r2SCAN+SOC predicts that Y2Zr3Zn2 (R3m) (remark: doubtful: the average over energy may be far from the value at the Fermi level itself, and can even change the other way) has a density of states within about 0.2 eV of the Fermi level of 0.493 states/eV per atom. r2SCAN gives CsVAs2 (Fd-3m) a density of 3.837 g/cm³, a mean distance to the nearest neighbour of 2.791 Å, a lattice constant a of 10.49 Å and a mean distance from the As site to its 2 nearest neighbours of 2.272 Å. PBEsol gives Ba2MgTeO6 (Fm-3m) a longitudinal speed of sound in a polycrystal of 5.963 km/s, a transverse speed of sound in a polycrystal of 3.502 km/s and an elastic Debye temperature of 487.8 K. SevenNet-0 (machine-learned potential) gives CsBaF3 (R3c) an energy of formation of -3.35 eV/atom. SevenNet-l3i5 (machine-learned potential) predicts that InSbO3 (Pna2_1) has a bulk modulus of 26 GPa. HSE06 predicts that Fr2Mn2BrCl5 (Amm2) (+2.4% uniaxial strain along [100], other dimensions held) (remark: not the ground state) has a theoretical band gap of 4.39 eV. r2SCAN gives Mn3MoRu2 (P4/mmm) (remark: doubtful) a net moment of 1.26 μB/atom. PBEsol gives barium calcium tungsten oxide (I4/m) (remark: doubtful: two programs disagree under PBEsol) a thermal expansion coefficient along the c axis at 300 K of -2.417 10⁻⁶/K.